Task: estimate the r2SCAN+U result for the chromium vanadium oxide Cr3VO6 (R3).
Answer: largest atomic moment 2.41 μB, magnetisation 0.12 T and lead of parallel spins over the best other order -31 meV per magnetic atom

Task: estimate the r2SCAN result for SrOsO3 (Pnma).
Answer: largest atomic moment 0.99 μB, magnetisation 0.38 T, size of the spin polarisation at Fermi level 93 % and lead of parallel spins over the best other order 45 meV per magnetic atom

Task: estimate the HSE06 result for B2 Mg1 Mn1 O5 (P-1).
Answer: largest atomic moment 4.15 μB, magnetisation 0.00 T and lead of parallel spins over the best other order -18 meV per magnetic atom

Task: estimate the r2SCAN+U result for TiV3O9 (C2/m) (remark: the magnetic order is undecided).
Answer: largest atomic moment 0.70 μB, magnetisation 0.08 T and lead of parallel spins over the best other order 0.0 meV per magnetic atom